{"formula": "tetragonal KNaLaNbO₅", "sg": "P4/nmm, No. 129", "case": "titanium replacing niobium", "xc": "r²SCAN with HSE06 band edges", "remark": "further charges may be stable", "trap level Et − Ev (1+/0) [eV]": 0.99}
{"formula": "rhombohedral Na₃PaPu₃Te₈", "sg": "R3̄m, No. 166", "xc": "r²SCAN+rVV10 shifted to the HSE06 gap", "direct optical absorption onset E_onset at 10 μm⁻¹ [eV]": 2.93}
{"formula": "trigonal AgNiNpO₆", "sg": "P3̄1c, No. 163", "xc": "r²SCAN", "total magnon bandwidth W_mag [meV]": 181}
{"formula": "rhombohedral Y₃Pt₈Au", "sg": "R3m, No. 160", "xc": "r²SCAN", "EFG Vzz (Au) [×10²¹ V/m²]": -1.36, "ηQ(Au)": 0.00, "unsigned quadrupole coupling constant (QCC) of Au [MHz]": 18.0, "highest pure quadrupole resonance frequency of gold [MHz]": 8.98}
{"formula": "Cr(110)/AlPO₄(101̄2) (berlinite structure)", "xc": "r²SCAN+rVV10 with HSE06 band edges", "electron Schottky barrier [eV]": 2.81}
{"formula": "orthorhombic La₂PdGe₃", "sg": "Imm2, No. 44", "xc": "r²SCAN", "universal anisotropic index": 0.36}
{"formula": "NbVNi3", "sg": "Cmcm", "xc": "r²SCAN+SOC", "magnetic anisotropy constant K [MJ/m³]": 0.051, "magnetic anisotropy energy (MAE) [meV per magnetic atom]": 0.020}
{"formula": "Ti(H2PO4)(PO4)", "sg": "P21/c", "xc": "r²SCAN+rVV10", "one-dimensional rms displacement of Ti atoms at 298 K [Å]": 0.073, "one-dimensional rms displacement of H atoms at 298 K [Å]": 0.197, "one-dimensional rms displacement of P atoms at 298 K [Å]": 0.081, "one-dimensional rms displacement of O atoms at 298 K [Å]": 0.116}
{"formula": "perovskite CaTcO₃", "xc": "r²SCAN+SOC", "magnetic anisotropy constant K [MJ/m³]": 0.056, "magnetic anisotropy energy (MAE) [meV per magnetic atom]": 0.020}
{"formula": "NH4NaPO3F·H2O", "sg": "Pc", "xc": "r²SCAN+rVV10", "u_rms(Na) along a at 298 K [Å]": 0.135, "rms vibrational amplitude of Na in the b direction at 298 K [Å]": 0.131, "Na c-axis RMS displacement at 298 K [Å]": 0.139, "u_rms(P) along a at 298 K [Å]": 0.102, "rms vibrational amplitude of P in the b direction at 298 K [Å]": 0.110, "P c-axis RMS displacement at 298 K [Å]": 0.106}
{"formula": "Sc3Np(BO3)4", "sg": "C2", "xc": "r²SCAN", "calculated SOC-corrected band gap [eV]": 1.81}
{"formula": "orthorhombic Sr₃TeS₂", "sg": "Immm, No. 71", "case": "interstitial tellurium", "xc": "DD-RSH-CAM", "trap level Et − Ev (2+/1+) [eV]": 0.33, "trap level Et − Ev (1+/0) [eV]": 0.64, "trap depth Ec − Et (1+/0) [eV]": 2.63, "trap level Et − Ev (0/2-) [eV]": 2.61, "trap depth Ec − Et (0/2-) [eV]": 0.66}
{"formula": "monoclinic Ag₄HgGe₂S₇", "sg": "Cc, No. 9", "case": "vacant germanium site, site 4a at 0.35 0.33 0.78", "xc": "HSE06", "remark": "further charges may be stable", "trap level Et − Ev (2+/1+) [eV]": 0.70, "trap depth Ec − Et (2+/1+) [eV]": 0.92, "trap level Et − Ev (1+/0) [eV]": 0.77, "trap depth Ec − Et (1+/0) [eV]": 0.85, "trap depth Ec − Et (0/2-) [eV]": 0.43}
{"formula": "tetragonal SrLa₂Te₄", "sg": "I4̄2d, No. 122", "xc": "r²SCAN+rVV10 and r²SCAN", "polaron-renormalised hole mass [m0]": 0.93}
{"formula": "rhombohedral FeCoIr₃", "sg": "R3m, No. 160", "xc": "r²SCAN+SOC", "orbital moment per Co atom (M ∥ c) [μ_B]": 0.105, "orbital moment of Fe for a-axis magnetisation [μ_B]": 0.085, "orbital moment of Co for a-axis magnetisation [μ_B]": 0.064}
{"formula": "tetragonal Ca₂Ag₃AuAl₄", "sg": "P4̄m2, No. 115", "xc": "r²SCAN", "unsigned quadrupole coupling constant (QCC) of Au [MHz]": 29.4, "highest pure quadrupole resonance frequency of gold [MHz]": 14.7}